Simulation summary

1. chalcopyrite CuBSe2 [I-42d]: r2SCAN magnetic moment 0.0 μB per atom
2. Tl2TiO3 [Pnma]: r2SCAN magnetic moment 0.0 μB per atom
3. BaGaBi2 [C2/m]: r2SCAN magnetic moment 0.0 μB per atom
4. LiTi<sub>4</sub>N<sub>4</sub> [I4/m]: r2SCAN magnetic moment 0.0 μB per atom
5. ordered InSe<sub>0.75</sub>S<sub>0.25</sub> [R3m]: r²SCAN+rVV10 magnetic moment 0.0 μB per atom
6. BaVSi<sub>2</sub>O<sub>7</sub> [I4/m]: r²SCAN+U magnetic moment 0.0 μB per atom
7. sulvanite-type Cu<sub>3</sub>NbTe<sub>4</sub>: r2SCAN magnetic moment 0.0 μB per atom
8. Zr<sub>4</sub>Pt<sub>2</sub>N [Fd-3m]: r2SCAN magnetic moment 0.0 μB per atom
9. HfFeAl [Amm2]: r2SCAN (remark: the magnetic order is undecided) magnetic moment 0.0 μB per atom
10. Ca4SbBr5 [C2/m]: r²SCAN+rVV10 magnetic moment 0.0 μB per atom
11. NaRuO<sub>2</sub> [C2/m]: r2SCAN (remark: the magnetic order is undecided) magnetic moment 0.2 μB per atom
12. CsVN<sub>2</sub> [Fd-3m]: r2SCAN magnetic moment 0.0 μB per atom